At the r2SCAN on HSE06 geometries level, a Co substitutional on Hf in ordered Hf0.5Zr0.5O2 (Pc, No. 7) (polar orthorhombic phase, Hf and Zr in alternate (001) planes, charge 0, spin 5/2, about C1 symmetry, nucleus: O with 1 Co at 1.96 Å and 2 Zr at 2.05 to 2.17 Å, 1.96 Å from the atom with the most spin) (remark: a lower, rearranged state exists; in a test radical the isotropic part was over 25% off the all-electron value) shows an isotropic ¹⁷O hyperfine constant A_iso of -15.8 MHz and a ¹⁷O dipolar hyperfine coupling T (A∥ = a_iso + 2T) of -4.33 MHz.

According to HSE06 hybrid DFT, Ca on Al's site next to Zn on Al's site in α-Al2O3 (R-3c) (charge -1, spin 1/2, about C1 symmetry, nucleus: O with 4 Al at 1.85 to 1.98 Å, 2.58 Å from the atom with the most spin) has an isotropic ¹⁷O hyperfine constant A_iso of -4.06 MHz, a ¹⁷O dipolar hyperfine coupling T (A∥ = a_iso + 2T) of -4.88 MHz, a nuclear quadrupole coupling constant of ¹⁷O of 2.22 MHz, an asymmetry parameter η of 0.57, a site spin magnetisation (Voronoi-cell integration) of 0.026 electrons and a s-orbital spin population in the atom's PAW sphere of 0.001 electrons.

At the DD-PBE0 on HSE06 geometries level, a Ti substitutional on Y in cubic Y2O3 (Ia-3, No. 206) (charge 0, spin 1/2, on the Y site with 6 O at a mean 2.28 Å, about S6 symmetry, nucleus: O with 1 Ti at 2.15 Å and 3 Y at 2.28 to 2.32 Å, 2.15 Å from the atom with the most spin, mean of 6 alike) shows an isotropic ¹⁷O hyperfine constant A_iso of 1.69 MHz, a ¹⁷O dipolar hyperfine coupling T (A∥ = a_iso + 2T) of -1.94 MHz, a nuclear quadrupole coupling constant of ¹⁷O of -1.50 MHz and a site spin magnetisation (Voronoi-cell integration) of 0.011 electrons.

According to HSE06 hybrid DFT, a pair made of Cu at an interstitial site and a Ba substitutional on Hf in monoclinic HfO2 (P21/c, No. 14) (charge +1, spin 1, about C1 symmetry, nucleus: O with 2 Hf at 2.01 to 2.05 Å, 1 O at 2.04 Å and 1 Ba at 2.44 Å, 3.82 Å from the atom with the most spin) has an isotropic ¹⁷O hyperfine constant A_iso of -32.0 MHz, a ¹⁷O dipolar hyperfine coupling T (A∥ = a_iso + 2T) of -37.8 MHz, a nuclear quadrupole coupling constant of ¹⁷O of -6.71 MHz, an asymmetry parameter η of 0.36, a site spin magnetisation (Voronoi-cell integration) of 0.443 electrons and a s-orbital spin population in the atom's PAW sphere of 0.011 electrons.